DFT results

Compound & Symmetry & Theory & Formation energy [eV/atom] \\
\hline
SnCs$_{2}$PCl & P-6m2 & PET-OMat-S (machine-learned potential) & -0.8 \\
Hf$_{3}$Sr$_{2}$BaO$_{9}$ & P4/mmm & SevenNet-l3i5 (machine-learned potential) & -3.4 \\